{"formula": "Ni3Co", "sg": "P63/mmc", "case": "-2.4% biaxial strain in the (0001) plane", "xc": "PET-OMat-S (machine-learned potential)", "strain energy [meV/atom]": 17.11, "average in-plane stress (tensile positive) [GPa]": -11.21}